Calculated properties

rhombohedral MgGeN$_2$ (magnesium germanium nitride) (No. 166), ε$_{biax}$ = -3% in the (10-10) plane | DFT (PBEsol) | E$_{strain}$: 26.43 meV/atom | mean in-plane stress (negative in compression): -15.68 GPa
orthorhombic Al3 As2 Ga1 P2 (No. 38), uniaxial strain ε = -1.6% along [100] | r2SCAN-L | E$_{strain}$: 2.732 meV/atom | uniaxial stress (tension positive): -2.150 GPa
monoclinic Al1 As2 Ga2 In1 Sb2 (No. 8), uniaxial strain ε = -2% along [001] | DFT (r2SCAN) | E$_{strain}$: 3.170 meV/atom | uniaxial stress (tension positive): -1.855 GPa
cubic Ca6 Se8 Zr1 (No. 225), biaxially strained by +2.4% in the (111) plane, cell otherwise fixed | DFT (PBEsol) | E$_{strain}$: 9.611 meV/atom | mean in-plane stress (negative in compression): 2.319 GPa
tetragonal Ag1 Cl4 Cs5 (No. 139), +1.6% [001] uniaxial strain, lateral dimensions fixed | DFT (PBEsol) | E$_{strain}$: 0.910 meV/atom | uniaxial stress (tension positive): 0.410 GPa
HfSnO4 (C2/c), +1.5% biaxial strain in the (100) plane | MACE-MPA-0 (machine-learned potential) | E$_{strain}$: 5.639 meV/atom | mean in-plane stress (negative in compression): 4.987 GPa
CdZn3S4 (Amm2), +0.8% biaxial strain in the (001) plane | DFT (r2SCAN) | E$_{strain}$: 0.651 meV/atom | mean in-plane stress (negative in compression): 0.616 GPa
tetragonal Ac2 Br2 S1 Se1 (No. 115), ε$_{biax}$ = +1% in the (001) plane | PET-OMat-S (machine-learned potential) | E$_{strain}$: 1.976 meV/atom | mean in-plane stress (negative in compression): 0.939 GPa
BaBi2O4 (C2/m), +1.2% biaxial strain in the (100) plane | DFT (LDA) | E$_{strain}$: 1.185 meV/atom | mean in-plane stress (negative in compression): 0.881 GPa
orthorhombic Al1 N3 Y2 (No. 71), ε$_{biax}$ = +2.4% in the (010) plane | DFT (LDA) | E$_{strain}$: 17.23 meV/atom | mean in-plane stress (negative in compression): 8.669 GPa
cubic Co1 Cr2 (No. 227), biaxially strained by -1.5% in the (111) plane, cell otherwise fixed | PET-MAD-S 1.6 (machine-learned potential) | E$_{strain}$: 9.288 meV/atom | mean in-plane stress (negative in compression): -9.218 GPa
chalcopyrite CuBSe$_2$ (No. 122), uniaxial strain ε = -3% along [110] | DFT (r2SCAN) | E$_{strain}$: 7.377 meV/atom | uniaxial stress (tension positive): -4.742 GPa
orthorhombic Br1 Cl1 O4 Pb2 Sb2 (No. 38), uniaxial strain ε = -0.8% along [001] | DFT (r2SCAN) | E$_{strain}$: 0.163 meV/atom | uniaxial stress (tension positive): -0.333 GPa
tetragonal Au1 Li1 O2 Te2 Y2 (No. 115), uniaxial strain ε = +2.4% along [100] | DFT (LDA) | E$_{strain}$: 3.865 meV/atom | uniaxial stress (tension positive): 2.809 GPa
chalcopyrite AGS (No. 122), uniaxial strain ε = -1.2% along [110] | MACE-MPA-0 (machine-learned potential) | E$_{strain}$: 0.575 meV/atom | uniaxial stress (tension positive): -0.691 GPa
orthorhombic InTaO$_4$ (indium orthotantalate) (No. 65), +1.5% [010]/[100] shear strain | DFT (PBEsol) | E$_{strain}$: 0.229 meV/atom | shearing stress: 0.399 GPa